First-principles data

formula, space group, theory, remark, result
Li5GaGe2O8, No. 4, r2SCAN meta-GGA, -, shortest Ge–O bond length 1.72 Å; shortest Ga–O bond length 1.85 Å; shortest Li–O bond length 1.87 Å
intermetallic La2AuGa4Al3, No. 115, r2SCAN meta-GGA, -, Drude plasma energy ħΩ_p 3.18 eV; RMS Fermi velocity 5.84 ×10⁵ m/s; ρ0λ product 31.5 ×10⁻¹⁶ Ω m²; minimum unscreened plasma frequency 1.87 eV; ħω_p (max) 3.67 eV; best-axis ρλ 24.9 ×10⁻¹⁶ Ω m²
Li2GeVO5, P4/nmm, r2SCAN+U shifted to the HSE06 gap, -, n(0) 1.83; electronic part of the relative permittivity (εel) 3.33; real part of the complex refractive index at 589 nm 1.85; long-wavelength Δn 0.107; Δn at 589 nm 0.112; Vd 42
ScZrSe3, C2/m, r2SCAN meta-GGA, -, calculated band gap 0.00 eV
actinium zinc nitride AcZn3N3, No. 176, r2SCAN shifted to the HSE06 gap, -, n(0) 2.49; electronic part of the relative permittivity (εel) 6.21; real part of the complex refractive index at 589 nm 2.62; long-wavelength Δn 0.161; Δn at 589 nm 0.029; direct absorption onset at α = 1 μm⁻¹ 1.55 eV
potassium cerium plutonium oxide K2CePuO6, No. 225, r2SCAN meta-GGA, -, magnitude of ms(Pu) with SOC 1.86 Bohr magnetons
cesium sodium indium bromide Cs3NaIn2Br6, No. 12, r2SCAN + spin-orbit coupling, -, r2SCAN Eg w/ SOC 2.92 eV
TbTmO2(OH)2, No. 6, r2SCAN meta-GGA, 4f levels left out, calculated smallest direct gap 4.72 eV
intermetallic Nb6MnGa, No. 200, r2SCAN + spin-orbit coupling, -, local orbital moment on Nb for spin quantisation along the a axis -0.011 Bohr magnetons; local orbital moment on Mn for spin quantisation along the a axis -0.004 Bohr magnetons
intermetallic MgIn2, No. 63, r2SCAN meta-GGA, -, volume 24.3 Å³/atom
CaAu2GeS4, No. 23, r2SCAN+rVV10, -, density of states effective mass of holes 0.66 m₀; effective density of states at the valence band edge at 300 K 1.4e+19 cm^-3; energy spacing of the two uppermost valence bands 0.88 eV
neodymium scandium oxide Nd3ScO6, No. 148, r2SCAN meta-GGA, -, effective hole mass parallel to the ab plane 4.1 m₀; hole effective mass along [001] 5.3 m₀